Simulation summary

Crystal; Case; Theory; Remark; Thermodynamically stable charge state for all Fermi levels in the gap of amorphous InGaZn4O7 [e]
interstitial F near the interface of amorphous Al2O3 on amorphous InGaZn4O7; 0.1 Å into the amorphous Al2O3 from interface 1, bonded to 1 Al + 1 Zn at charge +1, bonded to 2 Al at charge -1; TASK; "one site in one model; shallow levels aren't counted; includes a wider rearrangement of the stack; the defect moves or rebonds away from this site"; -1